Al2S3 (R-3c): calculated and measured properties

Density. Calculations give 2.846 g/cm³ with GGA-PBE, 2.91 g/cm³ with r2SCAN+rVV10, 2.919 g/cm³ with GGA-PBEsol, 3.01 g/cm³ with HSE06+D3, 2.91 g/cm³ with HSE and 2.89 g/cm³ with r²SCAN. Measurements give 2.36 g/cm³ (γ).